Simulation summary

r2SCAN+rVV10 gives a V3B4 (001) [Immm]/Ni3Se2 (10-11) [R32] stack a W_sep of 3.39 J/m2, a shortest nearest-neighbor distance across the interface of 2.22 Å and a contact potential difference Φ(V3B4) − Φ(Ni3Se2) of -0.471 eV.

r2SCAN+rVV10 predicts that a Sn (101) [I41/amd]/Nb3Si2 (100) [P4/mbm] stack, fit 2 has a W_sep of 2.69 J/m2, a shortest nearest-neighbor distance across the interface of 2.72 Å and a contact potential difference Φ(Sn) − Φ(Nb3Si2) of 0.678 eV.

r2SCAN+rVV10 gives an AlAs (110) [F-43m]/Rb2TeCl6 (110) [Fm-3m] stack a W_sep of 0.797 J/m2, a shortest nearest-neighbor distance across the interface of 2.18 Å and an interfacial dipole of 0.987 eV.

r2SCAN+rVV10 gives a Pt (100) [Fm-3m]/Hg2GeSe4 (001) [I-4] stack (remark: this method failed a lab check: work of separation) a W_sep of 1.94 J/m2.

r2SCAN+rVV10 gives a TaSb2 (001) [C2/m]/NiGe (001) [Pnma] stack, fit 2 a W_sep of 2.63 J/m2, a shortest nearest-neighbor distance across the interface of 2.50 Å and a contact potential difference Φ(TaSb2) − Φ(NiGe) of -0.866 eV.

r2SCAN+rVV10 gives a Li (111) [Im-3m]/Cu3Al (001) [Pmmn] stack a W_sep of 2.00 J/m2, a shortest nearest-neighbor distance across the interface of 2.35 Å and a contact potential difference Φ(Li) − Φ(Cu3Al) of -1.96 eV.

r2SCAN+rVV10 predicts that a MoO3 (100) [Pnma]/WS2 (0001) [P63/mmc] stack has a W_sep of 0.261 J/m2, a shortest nearest-neighbor distance across the interface of 3.04 Å and an interfacial dipole of 1.66 eV.

r2SCAN+rVV10 predicts that Fm-3m ScAs(100) on R-3m Bi(0001) has a W_sep of 0.568 J/m2, a shortest nearest-neighbor distance across the interface of 3.12 Å and a contact potential difference Φ(ScAs) − Φ(Bi) of 0.197 eV.

r2SCAN+rVV10 predicts that an YSi2 (10-10) [P6/mmm]/TiC (100) [Fm-3m] stack has a W_sep of 2.05 J/m2, a shortest nearest-neighbor distance across the interface of 1.83 Å and a contact potential difference Φ(YSi2) − Φ(TiC) of 0.0804 eV.

r2SCAN+rVV10 gives a Mo2C (101) [Pbcn]/Cu (111) [Fm-3m] stack, fit 4 a W_sep of 3.49 J/m2, a shortest nearest-neighbor distance across the interface of 1.96 Å and a contact potential difference Φ(Mo2C) − Φ(Cu) of -0.817 eV.

r2SCAN+rVV10 gives a Rb2PtS2 (001) [Immm]/As2Te3 (201) [C2/m] stack, fit 2 a W_sep of 0.362 J/m2, a shortest nearest-neighbor distance across the interface of 3.52 Å and an interfacial dipole of -2.55 eV.

r2SCAN+rVV10 predicts that a SiSe2 (010) [Ibam]/PbZrO3 (001) [Pbam] stack has a W_sep of 0.401 J/m2, a shortest nearest-neighbor distance across the interface of 3.08 Å and an interfacial dipole of -0.642 eV.

r2SCAN+rVV10 gives a MoSe2 (0001) [P63/mmc]/Bi2O2Se (112) [I4/mmm] stack a W_sep of 0.397 J/m2, a shortest nearest-neighbor distance across the interface of 3.37 Å and an interfacial dipole of 0.100 eV.

r2SCAN+rVV10 gives a TaP (101) [I41md]/RbCaF3 (100) [Pm-3m] stack (remark: this method failed a lab check: work of separation) a W_sep of 0.814 J/m2.

r2SCAN+rVV10 gives P2/c ZnWO4(010) on I-42d CuInS2(101) a W_sep of 0.493 J/m2, a shortest nearest-neighbor distance across the interface of 2.04 Å and an interfacial dipole of 0.0917 eV.

r2SCAN+rVV10 predicts that a Sn (100) [I41/amd]/LaScO3 (100) [Pnma] stack, fit 2 (remark: this method failed a lab check: work of separation) has a W_sep of 0.819 J/m2.

r2SCAN+rVV10 predicts that Cmcm La3TaO7(100) on Cmc21 Bi2SiO5(100) has a W_sep of 1.30 J/m2, a shortest nearest-neighbor distance across the interface of 2.07 Å and an interfacial dipole of -1.64 eV.

r2SCAN+rVV10 gives a LaPt2 (110) [Fd-3m]/Pt2Si (112) [I4/mmm] stack a W_sep of 3.05 J/m2, a shortest nearest-neighbor distance across the interface of 2.34 Å and a contact potential difference Φ(LaPt2) − Φ(Pt2Si) of -1.74 eV.

r2SCAN+rVV10 gives C2/c Ta2O5(110) on P-3m1 CaMg2N2(10-11) a W_sep of 2.05 J/m2, a shortest nearest-neighbor distance across the interface of 1.85 Å and an interfacial dipole of 0.887 eV.

r2SCAN+rVV10 gives Fm-3m Pt(111) on C2/m TaSb2(001), fit 4 a W_sep of 4.39 J/m2, a shortest nearest-neighbor distance across the interface of 2.51 Å and a contact potential difference Φ(Pt) − Φ(TaSb2) of 2.05 eV.

r2SCAN+rVV10 predicts that a TaB2 (10-11) [P6/mmm]/Zr2InN (0001) [P63/mmc] stack has a W_sep of 4.53 J/m2, a shortest nearest-neighbor distance across the interface of 2.39 Å and a contact potential difference Φ(TaB2) − Φ(Zr2InN) of -0.0705 eV.

r2SCAN+rVV10 predicts that a NiAl (110) [Pm-3m]/WSi2 (001) [I4/mmm] stack has a W_sep of 3.04 J/m2, a shortest nearest-neighbor distance across the interface of 2.21 Å and a contact potential difference Φ(NiAl) − Φ(WSi2) of 0.320 eV.

r2SCAN+rVV10 gives a Bi2Se3 (0001) [R-3m]/SnSe (010) [Cmcm] stack a W_sep of 0.330 J/m2, a shortest nearest-neighbor distance across the interface of 3.28 Å and an interfacial dipole of 0.170 eV.

r2SCAN+rVV10 predicts that a Sr3V2O8 (01-12) [R-3m]/HfO2 (001) [P42/nmc] stack has a W_sep of 1.09 J/m2, a shortest nearest-neighbor distance across the interface of 2.13 Å and an interfacial dipole of -2.19 eV.